Simulation summary

r2SCAN gives beta-ZrSi in Cmcm a shear modulus G of 99 GPa and an E of 243 GPa.
r²SCAN+U gives NaCa3CeV3O13 in P-1 a shear modulus G of 36 GPa and an E of 95 GPa.
r²SCAN+rVV10 predicts that LiScTe2 in R-3m has a shear modulus G of 25 GPa and an E of 63 GPa.
r2SCAN predicts that MgNiO3 in R-3 has a shear modulus G of 102 GPa and an E of 258 GPa.
r²SCAN+U gives Ba2Sr2Ni8V8O31F in P1 a shear modulus G of 49 GPa and an E of 127 GPa.
r²SCAN+rVV10 gives Na2Zn7Sn2As8 in Pmmn a shear modulus G of 31 GPa and an E of 80 GPa.
r2SCAN gives Ba21OSe6S8F12 in Cm a shear modulus G of 23 GPa and an E of 59 GPa.
r2SCAN gives ZrWTeO8 in P2 a shear modulus G of 55 GPa and an E of 139 GPa.
r2SCAN gives K3Zr8O8N4 in P-3m1 a shear modulus G of 70 GPa and an E of 176 GPa.
r2SCAN predicts that 1T-CoSe2 has a shear modulus G of 22 GPa and an E of 59 GPa.
r2SCAN predicts that Ta4FeRu2 in I4/mmm has a shear modulus G of 91 GPa and an E of 239 GPa.
PBEsol predicts that Sc4Ta3C7 in R-3m has a shear modulus G of 165 GPa and an E of 401 GPa.
r2SCAN gives Zr3TiSn4O12 in P1 a shear modulus G of 39 GPa and an E of 95 GPa.
r2SCAN predicts that Ca4HfO6 in R-3c has a shear modulus G of 47 GPa and an E of 122 GPa.
r²SCAN+rVV10 predicts that T2-MgAl2C2 has a shear modulus G of 103 GPa and an E of 249 GPa.
r²SCAN+rVV10 gives GdIn13Se21 in R3 a shear modulus G of 15 GPa and an E of 39 GPa.
r²SCAN+U gives BeMnHfO4 in Pnma a shear modulus G of 70 GPa and an E of 180 GPa.
r²SCAN+rVV10 predicts that ZnNiP2S6 in Cc has a shear modulus G of 23 GPa and an E of 57 GPa.
r²SCAN+rVV10 predicts that In2Se3 in I4_1/amd has a shear modulus G of 16 GPa and an E of 44 GPa.
r²SCAN+rVV10 gives Rb2Ba2Te3 in I2_13 a shear modulus G of 15 GPa and an E of 38 GPa.
r2SCAN gives BiInTeO6 in P312 a shear modulus G of 55 GPa and an E of 145 GPa.
r²SCAN+rVV10 gives NdCuTe2 in P2_1/c a shear modulus G of 29 GPa and an E of 74 GPa.
r2SCAN gives Na3PO3S in R3c a shear modulus G of 25 GPa and an E of 62 GPa.
r2SCAN gives BaIr2 in P4_132 a shear modulus G of 28 GPa and an E of 78 GPa.
r2SCAN predicts that Zn3Ga4N6 in P6_3mc has a shear modulus G of 90 GPa and an E of 231 GPa.
r2SCAN gives Be7HgPo4Te4 in C2 a shear modulus G of 33 GPa and an E of 81 GPa.
r2SCAN gives Ba2MgTe3 in Pnma a shear modulus G of 17 GPa and an E of 44 GPa.
r²SCAN+rVV10 gives Rb10K9In(N3)20 in P1 a shear modulus G of 12 GPa and an E of 30 GPa.
r2SCAN predicts that Dy6Ni16Si7 in Fm-3m has a shear modulus G of 38 GPa and an E of 104 GPa.
PBEsol predicts that Li6Zn6V5SbO24 in P1 has a shear modulus G of 22 GPa and an E of 59 GPa.
r2SCAN predicts that Li3Sb2(PO4)3 in P2_1/c has a shear modulus G of 30 GPa and an E of 73 GPa.
r²SCAN+rVV10 gives Ba2PdGeSi2 in Fmmm a shear modulus G of 34 GPa and an E of 87 GPa.